Computed values

DFT (r2SCAN) run on Σ5 (310)[001] symmetric tilt coincidence-site-lattice boundary in CsCl-type IrAl with Mo occupying the Ir site, solute on the Ir site 1.3 Å away from the interface plane, boundary area of 0.85 nm² per solute atom (remark: not checked against measurements) finished: E_seg relative to a substitutional site in bulk IrAl (negative if bound) = 0.70 eV